First-principles data

With r2SCAN+rVV10, we obtain for the neutral barium vacancy (VBa) (site 1 of 2) in trigonal Ba₃NiSb₂O₉ in P3̄m1 (30 atoms per supercell) a cell spin magnetic moment of 6 Bohr magnetons and a maximum spin magnetic moment on a single atom of 1.897 Bohr magnetons.